Calculated properties

C5H5ClIN (P2_1/m, No. 11), ε_[001] = -2.25%, uniaxial
functional: r²SCAN+D4
hole effective mass m_h* harmonically averaged over directions: 3.428 mₑ

BaAs2O6 (C2/c)
functional: HLE17
theoretical band-gap energy: 3.52 eV

YScTl2Se4 (P2/m)
functional: GGA-PBEsol
hole effective mass m_h* harmonically averaged over directions: 0.219 mₑ
shear modulus (VRH average): 27.37 GPa
Young's modulus (Voigt–Reuss–Hill average): 68.78 GPa
Poisson's ratio ν_H in the Hill approximation: 0.257
polycrystalline P-wave velocity: 3.519 km/s

H2Ca2O3 (P-3m1, No. 164), ε_[11-20] = -1.6%, uniaxial
functional: ωB97X
photon energy at which the absorption coefficient reaches 10 μm⁻¹: 11.26 eV
reflectance at 589 nm: 4.091 %
589 nm refractive index: 1.507
imaginary refractive index (589 nm): 0.000
193 nm refractive index: 1.571
imaginary refractive index (193 nm): 0.000

Zr-Cd compound ZrCd2 (I4_1/amd, No. 141), -1.5% (001) biaxial strain
functional: PET-OMAD-S (machine-learned potential)
volume per atom: 20.4 A^3/atom

IrNiSi (iridium nickel silicide) (P4/nmm, No. 129)
functional: r²SCAN
density of states within about 0.2 eV of the Fermi energy: 0.770 states/eV per atom

Sb3AsS6 (P2_1/m, No. 11)
functional: r²SCAN+D3(BJ)
electron effective mass m*: 0.29 mₑ

BaSF (C2/m, No. 12)
functional: GGA-PBEsol
formation enthalpy: -2.71 eV/atom

Ni2Co3RuSi4 (nickel cobalt ruthenium silicide) (C2/m, No. 12)
functional: GGA-PBEsol
formation enthalpy: -0.51 eV/atom

Ti3Ga5 (Pmmm)
functional: LDA
theoretical band-gap energy: 0.00 eV

Pr-Mn-Ir compound Pr2MnIr2 (C2/m, No. 12)
functional: GGA-PBEsol
avg. NN distance at the Pr site (15 neighbors): 3.243 angstrom

Np-Ni-In compound Np2Ni2In (P4/mbm, No. 127)
functional: GGA-PBEsol
remark: not the ground state
density of states within about 0.2 eV of the Fermi energy: 3.122 states/eV per atom
spin polarization P close to the Fermi level: 77.34 %
largest single-site spin moment (m_max): 3.145 μ_B